Q: What does transition-state theory on HSE06-D3(BJ)//r²SCAN+rVV10 give for the reaction AsH3(g) → AsH2* + H* (dissociative adsorption) at the two atoms of the upper terrace's last dimer (bare Si and bare Si) on otherwise H-covered Si(001)-(2×1) with SB steps (rebonded) (4.73 nm² supercell) (remark: r2SCAN+rVV10 missed its lab check on barriers)?
A: The log10[k(800 °C)/s⁻¹], starting from the adsorbed state is 10.7 and the log10[k(1000 °C)/s⁻¹], starting from the adsorbed state is 11.0.

Q: What does transition-state theory on HSE06-D3(BJ)//r²SCAN+rVV10 give for the reaction SiH2Cl2(g) → SiHCl2* + H* (dissociative adsorption) at the two atoms of one dimer (bare Si and bare Si) on clean Si0.5Ge0.5(001)-2×1 (2.46 nm² cell) (remark: r2SCAN+rVV10 missed its lab check on barriers; one random arrangement of the alloy)?
A: The log10[k(800 °C)/s⁻¹], starting from the adsorbed state is 11.1 and the log10[k(1000 °C)/s⁻¹], starting from the adsorbed state is 11.2.

Q: What does transition-state theory on rev-vdW-DF2//r²SCAN+rVV10 give for the reaction O-InMe2* + H2O → O-InMe(OH)* + CH4 (co-reactant's ligand exchange; following O-H* + InMe3 → O-InMe2* + CH4; the grafted In is bonded to one O and one OH of the surface) on α-cristobalite SiO2(101) surface with a single-silanol density of 4.9 nm⁻² (1.63 nm² supercell) (remark: r2SCAN+rVV10 missed its lab check on barriers)?
A: The log10[k(300 °C)/s⁻¹], starting from the adsorbed state is 4.3 and the log10[k(400 °C)/s⁻¹], starting from the adsorbed state is 5.7.

Q: What does transition-state theory on HSE06-D3(BJ)//r²SCAN+rVV10 with a ωB97M-V cluster correction give for the reaction H* + H* → H2(g) (recombinative desorption) at the two atoms of one dimer (Si-H and Si-H) on Si(001)-(2×1):H with one C atom at the nearest non-bonded equivalent top-layer site to the reaction site (2.36 nm² supercell) (remark: r2SCAN+rVV10 missed its lab check on barriers)?
A: The log10 of the rate constant in s⁻¹ at 400 °C is -7.3, the log10 of the rate constant in s⁻¹ at 600 °C is -2.5, the log10 of the rate constant in s⁻¹ at 800 °C is 0.5 and the log10 of the rate constant in s⁻¹ at 1000 °C is 2.5.

Task: estimate the transition-state theory on r²SCAN+rVV10 result for the reaction O-H* + SnMe4 → O-SnMe3* + CH4 (first ligand exchange) on hydroxylated wurtzite ZnO(0001), with 5.6 bridging OH per nm² (1.08 nm² cell) (remark: this method missed its lab check on barriers; the polar slab has an unscreened field).
Answer: log10[k(100 °C)/s⁻¹], starting from the adsorbed state 4.2, log10[k(200 °C)/s⁻¹], starting from the adsorbed state 5.9, log10[k(300 °C)/s⁻¹], starting from the adsorbed state 7.0 and log10[k(400 °C)/s⁻¹], starting from the adsorbed state 7.7

Task: estimate the transition-state theory on RPBE//r²SCAN+rVV10 result for the reaction O-Hf(NEtMe)3* → O-Hf(NEtMe)(NMeCHMe)* + HNEtMe (hydrogen transfer between ligands; following O-H* + Hf(NEtMe)4 → O-Hf(NEtMe)3* + HNEtMe; the grafted Hf is bonded to two O of the surface) on hydroxylated monoclinic-phase HfO2 (-111), OH site density 2.3 per nm² terminal plus 2.3 per nm² bridging (1.31 nm² supercell) (remark: not checked against measurements; the products lie above the transition state).
Answer: base-10 logarithm of the rate constant (s⁻¹) at 100 °C, with the start of the path as the reference state -4.0, base-10 logarithm of the rate constant (s⁻¹) at 200 °C, with the start of the path as the reference state -0.4, base-10 logarithm of the rate constant (s⁻¹) at 300 °C, with the start of the path as the reference state 2.0 and base-10 logarithm of the rate constant (s⁻¹) at 400 °C, with the start of the path as the reference state 3.6

Q: What does transition-state theory on HSE06-D3(BJ)//r²SCAN+rVV10 give for the reaction N2H4(g) → N2H3* + H* (dissociative adsorption; N2H3 goes to the Ga atom and H to the N atom) at two bonded surface atoms (bare Ga and bare N) on clean (10-10)-oriented GaN surface (1.32 nm² supercell) (remark: r2SCAN+rVV10 missed its lab check on barriers)?
A: The log10[k(700 °C)/s⁻¹], starting from the adsorbed state is 10.3, the log10[k(900 °C)/s⁻¹], starting from the adsorbed state is 10.8 and the log10[k(1100 °C)/s⁻¹], starting from the adsorbed state is 11.2.

Q: What does transition-state theory on HSE06-D3(BJ)//r²SCAN+rVV10 give for the reaction O-H* + SiH2(NHtBu)2 → O-SiH2(NHtBu)* + tBuNH2 (first ligand exchange) on hydroxylated α-Al2O3(0001), with 15.3 bridging OH per nm² (1.37 nm² cell) (remark: r2SCAN+rVV10 missed its lab check on barriers; a higher saddle may lie on the way)?
A: The log10[k(100 °C)/s⁻¹], starting from the adsorbed state is 0.2, the log10[k(200 °C)/s⁻¹], starting from the adsorbed state is 2.8, the log10[k(300 °C)/s⁻¹], starting from the adsorbed state is 4.4 and the log10[k(400 °C)/s⁻¹], starting from the adsorbed state is 5.5.